DFT-r2SCAN predicts that Ti substituting for Ta (Ti_Ta) in Ta₂AlC (P6₃/mmc, no. 194) (remark: not checked against measurements) has a solution energy of Ti relative to bulk Ti and bulk Ta of -0.75 eV. DFT-PBEsol gives amorphous Co65Mo35 (melt-quenched, begun with parallel moments) (remark: a learned potential made the glass) a minimum Mo–Mo interatomic distance of 2.45 Å, a minimum Mo–Co nearest-neighbour separation of 2.24 Å and a minimum Co–Co interatomic distance of 2.18 Å. PBEsol + Landauer transport predicts that the O-decorated Σ9 (221)[11̄0] symmetric tilt grain boundary in fcc Ir (substitutional solute on the Ir site, 2.25 atoms nm⁻²) (remark: the same calculation in r2SCAN missed its lab check on pure metals' clean boundaries; may not be converged) has a solute-induced increase in specific grain boundary resistance of 0.077 fΩ m², an area-specific resistance of 0.687 fΩ m², a mean probability of electron backscattering at the interface of 57.6 % and a Landauer conductance per unit area of 0.8386 ×10¹⁵ S/m². HSE06 at r2SCAN's lattice gives a P–vacancy defect pair (P_Si–V_Si) in 4H-silicon carbide (4H, q = -3, Cs symmetry) (remark: the defect has a further local mode, which wasn't calculated) a d_min(P–C) at the defect of 1.692 Å.